formula; space group; method; result; observed
AlSc₄N₅; R-3m; LDA; "density 4.434 g cm⁻³; average nearest-neighbor distance 2.171 Å; lattice constant a 3.088 Å; c lattice constant 37.66 Å; mean distance between the aluminum site and the 6 closest atoms 2.102 Å"; -
Hf₂PbCaO₆; P4mm; PBEsol; "density 8.425 g cm⁻³; average nearest-neighbor distance 2.112 Å; lattice constant a 4.064 Å; c lattice constant 8.358 Å; mean distance between the hafnium site and the 5 closest atoms 2.036 Å"; -
boron monophosphide; P-6m2; PBEsol; "density 3.400 g cm⁻³; average nearest-neighbor distance 2.173 Å; lattice constant a 2.975 Å; c lattice constant 2.663 Å; shortest B nearest-neighbor distance 2.173 Å"; BP (sphalerite, F-43m): density 2.9 g/cm³ (low-temperature form)
hafnium zirconate; P2₁/c; PBE; "density 7.144 g cm⁻³; average nearest-neighbor distance 2.106 Å; lattice constant a 5.868 Å; b-axis lattice constant 4.887 Å; c lattice constant 5.867 Å; lattice angle β of the conventional cell 112.8 degrees"; -